Calculated properties

LaTlSeTe (R3m), (11-20) surface, 4.5 Å film | MVS | VBM depth below vacuum: 5.3 eV
Y3IrPdAgIn3 (P3), Sn substituting for In, 1 in 9 | DFT-PBEsol | ΔE_sub: -0.4 eV
Ba2Hf3O8 (C2/m, monoclinic) | DFT-PBEsol (remark: doubtful) | electron effective mass: 0.72 m₀
In2B2PAs3 (Cm), (010) surface, 9.3 Å film | DFT (r2SCAN) | specific surface energy: 0.3 J/m²
MgV2O5 (Cmcm) | r2SCAN+D3(BJ) | largest single-site spin moment (m_max): 0.778 μB
Hf4TaSe5Te5 (P3m1, trigonal), La_Hf (site 4 of 4), 1 out of 12 | r2SCAN+D3(BJ) | length of lattice vector a: 3.842 Å | c-axis lattice parameter: 32.56 Å | mean distance between the dopant and its 6 nearest neighbours: 3.067 Å | relative change in volume per atom: 1.738 %
Fe2TiO5 (C2/c), Mn substituting for Fe, 1 in 8 | DFT (r2SCAN) | ΔE_sub: -0.9 eV
Ag2GeSTe2 (Cmc21, orthorhombic), (100) slab, 13.0 Å thick | PET-OMat-S (machine-learned potential) | specific surface energy: 0.1 J/m²
ScNi2Au (P4/mmm), neutral Sc vacancy, 32-atom cell, from the pure elements | DFT-PBEsol | formation energy E_f: 3.6 eV
Nb3Sb2Te5 (I-43m), Sn substituting for Sb, 1 in 8 | DFT-PBEsol (remark: doubtful) | total magnetic moment per cell: 0.123 μB | largest single-site spin moment (m_max): 0.017 μB
half-Heusler TiNiGe (F-43m, cubic) | HISS | calculated electronic band gap: 0.8 eV
PtAg3Zn4 (P4/mmm), (110) surface, 4.1 Å film | hybrid DFT (HSE06) (remark: doubtful: it includes the strain energy of another functional's geometry) | specific surface energy: 1.0 J/m²
SnGe4 (C2/m, monoclinic) | DFT (r2SCAN) (remark: doubtful) | density of electronic states g(E) within roughly 0.4 eV on either side of the Fermi level: 0.113 states/eV per atom
YScIrZn (F-43m, cubic), (110) slab, 9.5 Å thick | vdW-DF3-opt1 (remark: doubtful: it includes the strain energy of another functional's geometry) | specific surface energy: 1.3 J/m²
MnFe2Ga (Immm, orthorhombic), (010) slab, 8.0 Å thick | HISS | density of electronic states g(E) within roughly 0.2 eV on either side of the Fermi level: 0.292 states/eV per atom | spin polarization near the Fermi level: -0.14 % | largest single-site spin moment (m_max): 4.228 μB
Mg2ZnO3 (P2/m, monoclinic) | DFT-PBEsol | K0: 169 GPa
KO2Cl (Cmcm, orthorhombic), Se_Cl, 1 out of 8 | hybrid DFT (HSE06) | length of lattice vector a: 6.212 Å | lattice constant b: 6.529 Å | c-axis lattice parameter: 7.463 Å | mean distance between the dopant and its 2 nearest neighbours: 1.677 Å | relative change in volume per atom: 0.595 %
Ba2AgSbO6 (I4/m, tetragonal), neutral V_Sb, cell size N_atoms = 50 | DD-r2SCANH (remark: doubtful) | calculated widest gap in the density of states around EF: 0.849 eV
InGa3PAs3 (R3m, rhombohedral), neutral V_Ga (site 2 of 3), cell size N_atoms = 32 | DFT-PBEsol | calculated widest gap in the density of states around EF: 0.231 eV | calculated gap between the highest occupied and lowest unoccupied levels: 0.000 eV
In3GaAl4N8 (P3m1), O substituting for N (site 2 of 8), 1 in 32 | DFT (r2SCAN) | length of lattice vector a: 3.272 Å | c-axis lattice parameter: 21.46 Å | mean distance between the dopant and its 4 nearest neighbours: 2.112 Å | relative change in volume per atom: 0.271 %
Mo2VO6 (P42/mnm, tetragonal), (001) slab, 4.2 Å thick | BEEF-vdW | electron affinity χ: 4.9 eV
In2AlPAs2 (P3m1), neutral In-on-As antisite (site 2 of 4), 48-atom cell | r2SCAN+D3(BJ)-ATM | calculated gap between the highest occupied and lowest unoccupied levels: 0.000 eV
Pt2Cu (I4/mmm), (001) surface, 5.6 Å film | DFT-PBEsol | specific surface energy: 2.2 J/m²
Ca4InSnGe4 (P4/m, tetragonal) | SevenNet-l3i5 (machine-learned potential) | Voigt–Reuss–Hill shear modulus: 18.09 GPa | Young's modulus (Voigt–Reuss–Hill average): 47.74 GPa | C11: 63.99 GPa | C12: 41.37 GPa | C13: 27.95 GPa | C33: 75.11 GPa